We ran PET-MAD-S 1.6+D3(BJ) (machine-learned potential) on In3GaSe3S in No. 156 ((0001)-plane biaxial strain: +3%, cell clamped out of plane) and found that its min. optical phonon freq. at Γ (imag. as negative) is 17.48 cm-1.
When Au2In in No. 194 is calculated with TPSS, the N(E) within ~0.2 eV of EF is 0.255 states/eV per atom.
We ran DFT-PBE on Ta2Nb2CN3 in No. 156 and found that its E_form is -1.0 eV atom⁻¹.
When CdI2-type MgI2 in No. 164 (biaxial ε∥ = -1.6%, (0001) plane) is calculated with r2SCAN+D3(BJ), the min. optical phonon freq. at Γ (imag. as negative) is 67.49 cm-1.
We ran SevenNet-l3i5 (machine-learned potential) on PbZn4Se3Te2 in No. 160 and found that its V/N is 28 Å³ per atom.
We ran SevenNet-0 (machine-learned potential) on AuGe2 in No. 225 and found that its V/N is 21 Å³ per atom.
When Ga2AlN3 in C2/m is calculated with DFT-PBE, the E_form is -0.3 eV atom⁻¹.
When MnCoPtNi9 in No. 99 is calculated with DFT-PBEsol, the mass density is 10.55 g/cm³, the average distance from each atom to its closest neighbor is 2.459 angstrom, the length of lattice vector a is 3.529 angstrom, the c-axis lattice parameter is 10.58 angstrom and the mean distance between the cobalt site and the 12 closest atoms is 2.458 angstrom.
When W3MoS4Se4 in Pmm2 (-1% biaxial strain in the (010) plane) is calculated with PBE+D3(BJ), the total energy per atom referenced to zero strain is 3.262 meV/atom and the half-trace of the in-plane stress tensor (compression negative) is -2.741 GPa.
We ran DFT-PBE on HfTi3Si4 in No. 11 (biaxial ε∥ = +1.5%, (001) plane) and found that its V/N is 16 Å³ per atom.
We ran MACE-MPA-0 (machine-learned potential) on HgSnCO in R3m (+1.8% shear strain between [1-100] and [0001]) (remark: without LO-TO splitting) and found that its maximum zone-center phonon frequency (no LO-TO splitting) is 559 cm-1.
When Mg4SeTe3 in No. 25 is calculated with DFT-PBEsol, the V/N is 31 Å³ per atom.